We ran r²SCAN+rVV10 on polar orthorhombic (Pca21) Hf0.5Zr0.5O2 with Ti on 6.25% of the cation sites ((111) film at -1% biaxial strain, one quasi-random Hf15Zr15Ti2O64 cell, uniform polarization reversal with oxygen crossing the cation planes, through Pbcm) and found that its volume per cation site (at the transition state) is 32.27 Å³ and its theoretical band gap (at the transition state) is 3.55 eV.
When Ru(EtCp)2 adsorbed on Co(0001), with a full layer of H in fcc hollows (not dissociated, surface concentration 1.19E14 cm-2) is calculated with r²SCAN+rVV10 (remark: a dense layer's value rather than a lone molecule's), the net Bader charge on the adsorbate is 0.03 e, the work function change on adsorption is -0.43 eV and the magnitude of the adsorbate's Hirshfeld spin moment is 0.01 μB.
When an In atom (bonded to 5 O; to 6 O without the defect; 2.52 Å from the defect) at an O vacancy (charge +2; the missing O was bonded to 2 In, 1 Ga and 1 Zn; nearest metals Zn at 2.1 Å, In at 2.5 Å, In at 2.5 Å, Ga at 2.7 Å and In at 3.5 Å) in amorphous In-Ga-Zn oxide (In:Ga:Zn = 3:1:1) is calculated with HSE06 on r²SCAN geometries (remark: such values missed their lab check, which had only other elements; a learned potential made the glass; includes a lasting rearrangement of the glass), the quadrupole coupling C_Q of ¹¹⁵In is 122 MHz.
We ran DD-PBE0 on HSE06 geometries on a vacancy–germanium defect pair (V(N)–Ge(Si)) in β-trisilicon tetranitride (charge -2, spin 1/2, on the N site with 3 Si at a mean 1.74 Å, about Cs symmetry, nucleus: N with 2 Si at 1.69 to 1.72 Å and 1 Ge at 2.01 Å, 2.01 Å from the atom with the most spin) and found that its isotropic ¹⁴N hyperfine coupling a is -4.08 MHz, its axial ¹⁴N hyperfine coupling b (A∥ = a + 2b) is -0.27 MHz, its quadrupole coupling eQVzz/h of ¹⁴N is -2.97 MHz and its net spin on the atom (in its Voronoi cell) is -0.006 electrons.
We ran ωB97M-V//ωB97X-D3(BJ) on the dissociation of IrHCl3⁻ into IrHCl2⁻ and Cl in the gas phase (remark: not checked against measurements) and found that its dissociation energy at 0 K is 2.92 eV.
We ran HSE06 on the zinc interstitial in anatase titania (I41/amd, #141) (Δμ_i = 0 for all elements, relative to the elemental phases) (remark: a lower state may be missing; not checked against measurements) and found that its formation energy with Fermi level in mid gap is -2.29 eV, its most stable charge with Fermi level in mid gap is 2 e and its formation energy with Fermi level at valence band top (charge +2) is -5.97 eV.
When a free pair of neutral magnesium and lanthanum atoms (lowest electronic state identified) is calculated with scalar-relativistic r²SCAN, the highest occupied orbital energy (0.6 Å apart) is -3.83 eV, the highest occupied orbital energy (0.7 Å apart) is -3.22 eV, the highest occupied orbital energy (0.8 Å apart) is -3.30 eV, the highest occupied orbital energy (0.9 Å apart) is -3.28 eV, the highest occupied orbital energy (1 Å apart) is -3.21 eV and the highest occupied orbital energy (1.1 Å apart) is -3.16 eV.
When a free pair of neutral copper and rhodium atoms (lowest-energy state found, with respect to the isolated atoms) is calculated with scalar-relativistic LDA (remark: not checked against measurements), the interaction energy (2.2 Å apart) is -3.066 eV.
When an antimony-on-boron substitution in c-boron nitride (neutral, defect concentration 1 × 10²⁰ cm⁻³) is calculated with HSE06 (partly with r²SCAN force constants) + T-matrix and Boltzmann transport (remark: the same calculation in r2SCAN missed its lab check; from a small supercell, whose images affect the defect strongly), the mean phonon-defect scattering rate from the mass change alone (3 THz) is 2.6 ns⁻¹, the mean phonon-defect scattering rate from the mass change alone (4 THz) is 13 ns⁻¹, the mean phonon-defect scattering rate from the mass change alone (6 THz) is 560 ns⁻¹, the mean phonon-defect scattering rate from the mass change alone (8 THz) is 280 ns⁻¹, the mean phonon-defect scattering rate from the mass change alone (12 THz) is 69 ns⁻¹ and the mean phonon-defect scattering rate from the mass change alone (16 THz) is 58 ns⁻¹.
We ran HSE06 on r²SCAN geometries on a Ga atom (bonded to 4 O; 2.92 Å from the defect) at an O vacancy holding two H (charge +2; as one H on metal and a hydroxyl; the missing O was bonded to 3 In and 1 Ga; nearest metals Ga at 1.8 Å, In at 2.3 Å, In at 2.3 Å, In at 2.3 Å and In at 3.5 Å) in amorphous In-Ga-Zn oxide (In:Ga:Zn = 5:1:3) (remark: such values missed their lab check; a learned potential made the glass) and found that its quadrupole coupling C_Q of ⁷¹Ga is 8.1 MHz.
When HCHO* → HCO* + H* on C49 TiSi2(021) (Si-terminated, a < c < b setting) is calculated with harmonic transition-state theory on optB88-vdW//rev-vdW-DF2 (remark: the same calculation in rev-vdW-DF2 missed its lab check on barriers), the log10 of the backward rate constant in s⁻¹ (300 °C, per site at unit coverages) is 6.7 and the log10 of the reaction probability per collision from the gas (300 °C) is 0.0.
We ran HSE06 ΔSCF on HSE06+D3(BJ) geometries on an O atom (bonded to 3 Hf at 2.08 to 2.13 Å; 1.5 Å into the amorphous HfO2 from the interface) in a stack of HfO2 (amorphous) on WSe2 (monolayer) (remark: atoms' shifts narrowly missed their lab check; one small model of the interface) and found that its core-level O 1s binding-energy shift (relative to the mean line inside the amorphous HfO2) is -0.15 eV.
We ran RPBE on Ti impurity at the Σ9 (221)[1-10] symmetric tilt grain boundary in face-centered cubic Rh (one segregated atom for every 0.87 nm² of boundary) (remark: only its sign in r2SCAN was checked against measurements) and found that its Rice-Wang change in the work of separation per solute atom (negative if embrittling) (solute at its most stable site on either fracture surface) is -0.26 eV.
When Cu (Fm-3m) (in tension along [210], other stresses relaxed) is calculated with r2SCAN, the volume change (at 1% tensile strain) is 0.2 %, the volume change (at 2.5% tensile strain) is 0.7 %, the volume change (at 5% tensile strain) is 1.3 %, the volume change (at 6.2% tensile strain) is 1.5 %, the volume change (at 7.5% tensile strain) is 1.7 % and the volume change (at 8.8% tensile strain) is 1.7 %.
We ran rev-vdW-DF2//r²SCAN+rVV10 on the reaction Hf(OCH3)4* → Hf vacancy + Hf(OCH3)4(g) at a top Hf atom (originally bonded to 6 F) on HfF4(100) (simulation cell with a 1.52 nm² cross-section parallel to the surface) (remark: not checked against measurements; a state may be metastable) and found that its desorption energy of the etch product is 3.33 eV.
When Si dangling bond with two N and one O back bonds near the Si(001)/Si2N2O interface (3.5 Å into the amorphous Si2N2O from interface 1, total charge 0, reaction: Si• + HF → Si-F + H) is calculated with r²SCAN+rVV10 + transition-state theory with a kT/h prefactor (remark: one path at one site in one model; the released atom ends up bonded, not free; an end point may not be fully relaxed; not checked against measurements), the log10 of the zero-point-corrected forward rate per second (at 125 °C) is 3.5, the log10 of the zero-point-corrected forward rate per second (at 400 °C) is 7.6, the log10 of the zero-point-corrected reverse rate per second (at 125 °C) is -5.9 and the log10 of the zero-point-corrected reverse rate per second (at 400 °C) is 2.0.